The (211) surface of YPd2Ge in Pnma was studied in r²SCAN, where its work function equals 4.03 eV.
A (010) slab of TaPd5 in Cmmm was studied in r²SCAN, where its work function equals 4.40 eV.